DFT results

InO4W in P-3m1, #164, (10-10) biaxial strain, ε = -1% by DFT (r2SCAN) (remark: doubtful) => harmonic average of the effective mass of holes over crystal directions 3.203 mₑ
RhGe in F-43m by DFT (PBEsol) => density of states N(E) averaged over approximately E_F ± 0.2 eV 0.387 states/eV per atom, average Fermi velocity 8.451 10⁵ m/s, ΔE (vs. Pnma phase) 620.0 meV atom⁻¹